Computed values

Ti2Se (Pnma) / DFT-r2SCAN / heat of formation -0.92 eV atom⁻¹
Ba2 F8 In1 (C2/m) / DFT-r2SCAN / heat of formation -3.26 eV atom⁻¹
Ba2 Cu1 Ga1 (P2_1/m) / DFT-r2SCAN / heat of formation -0.24 eV atom⁻¹
LaCoN3 (Cmmm) / DFT-r2SCAN / heat of formation -0.58 eV atom⁻¹
CaVBr4 (C2/m) / r2SCAN+U+rVV10 / heat of formation -1.73 eV atom⁻¹
Pd2 Si2 Zr1 (Cmc2_1) / DFT-r2SCAN / heat of formation -0.81 eV atom⁻¹
Ni1 Rh2 Si1 (Fm-3m) / DFT-r2SCAN / heat of formation -0.51 eV atom⁻¹
Ag2SiS3 (C2/c) / DFT-r2SCAN / heat of formation -0.36 eV atom⁻¹
Al10 Ru2 U1 (Cmcm) / DFT-r2SCAN / heat of formation -0.50 eV atom⁻¹
Hg1 I6 Pd1 Rb2 (I4/mmm) / r2SCAN+rVV10 / heat of formation -0.84 eV atom⁻¹
MgSnTe2 (P3m1) / r2SCAN+rVV10 / heat of formation -0.59 eV atom⁻¹
Ca2 N4 Nb1 Ti1 (P2/m) / DFT-r2SCAN / heat of formation -1.51 eV atom⁻¹